Computed values

the reaction AlH2* + CuCl* → AlH2Cl* + Cu* on Al/Cu-terminated θ-CuAl2(101) by rev-vdW-DF2 → breaking Cu-Cl bond distance at the TS 2.52 angstrom, Al-Cl bond length in the transition state (forming bond) 2.94 angstrom, TS imaginary mode frequency with a frozen slab (absolute value) 73 cm^-1, net charge on the adsorbate at the saddle point (Bader partitioning) -1.12 e, ΔE_ZPE‡ for the forward reaction 0.00 eV